First-principles data

Task: estimate the HSE06 result for O-site vacancy in 5:1 In:Sb amorphous oxide (cation atomic ratio) (avg. over sites) (remark: a learned potential made the glass; probably too shallow; leaves out levels buried in the valence band, so may be too shallow; some of its traps are shallow in r2SCAN, and may ionise in a larger cell).
Answer: filled Kohn-Sham defect level relative to the conduction band minimum (charge 0) -0.94 eV

Task: estimate the r2SCAN result for the V_O+H complex in a-InSiO with In:Si = 14:1 (avg. over sites) (remark: a learned potential made the glass; not checked against measurements; leaves out levels buried in the valence band, so may be too shallow; some of its traps are shallow in r2SCAN, and may ionise in a larger cell).
Answer: filled Kohn-Sham defect level relative to the conduction band minimum (charge -1) -0.01 eV